First-principles data

1. Cu1 Nb1 O3 [R-3c], +2% biaxial strain parallel to (0001), zero out-of-plane strain: PBE (remark: doubtful) half-trace of the in-plane stress tensor (compression negative) 9.063 GPa
2. Ba2 Cu3 Lu1 O6 [P4/mmm], ε_biax = -1.6% in the (001) plane: r²SCAN half-trace of the in-plane stress tensor (compression negative) -5.248 GPa
3. Ga1 N1, ε_biax = +1.5% in the (0001) plane: PBEsol (remark: doubtful) half-trace of the in-plane stress tensor (compression negative) 5.761 GPa
4. Ge7 Si5 [Cm], ε_biax = -2.4% in the (001) plane: PBEsol half-trace of the in-plane stress tensor (compression negative) -4.213 GPa
5. ordered Sn0.5Ge0.1Si0.4 [Imm2], -3% biaxial strain parallel to (001), zero out-of-plane strain: LDA half-trace of the in-plane stress tensor (compression negative) -5.011 GPa
6. A15 V3Co, +1.6% biaxial strain parallel to (001), zero out-of-plane strain: PBEsol half-trace of the in-plane stress tensor (compression negative) 8.274 GPa
7. InGa3AlSb5 [Imm2], +2.4% biaxial strain in the (001) plane, other dimensions held: PBE+D4 half-trace of the in-plane stress tensor (compression negative) 2.311 GPa
8. Ge1 Si11 [Cm], -2.4% biaxial strain parallel to (001), zero out-of-plane strain: r²SCAN half-trace of the in-plane stress tensor (compression negative) -6.202 GPa
9. B1 Lu1 Ru1 [P-62m], +2% biaxial strain parallel to (0001), zero out-of-plane strain: PBEsol half-trace of the in-plane stress tensor (compression negative) 7.572 GPa
10. Ag1 Zn3 [P-6m2], +3.6% biaxial strain parallel to (0001), zero out-of-plane strain: optB88-vdW half-trace of the in-plane stress tensor (compression negative) 4.397 GPa
11. Si3Ge3N8 [Pm], +0.75% biaxial strain in the (010) plane: PBEsol half-trace of the in-plane stress tensor (compression negative) 3.490 GPa
12. BaCu2O2 [I41/amd], -3% biaxial strain in the (100) plane: PBE (remark: doubtful) half-trace of the in-plane stress tensor (compression negative) -4.600 GPa
13. Al1 Cu1 Ru1 [F-43m], ε_biax = -3% in the (111) plane: RPBE (remark: doubtful) half-trace of the in-plane stress tensor (compression negative) -2.952 GPa
14. beta-Ge3N4 [P63/m], +1% biaxial strain in the (0001) plane: PBEsol half-trace of the in-plane stress tensor (compression negative) 4.022 GPa
15. SiGe [P3m1], +3% biaxial strain in the (11-20) plane, other dimensions held: PBEsol half-trace of the in-plane stress tensor (compression negative) 5.314 GPa
16. As2 Cd1 Hf1 O8 [I-4m2], ε_biax = -2.4% in the (001) plane: PBEsol half-trace of the in-plane stress tensor (compression negative) -6.850 GPa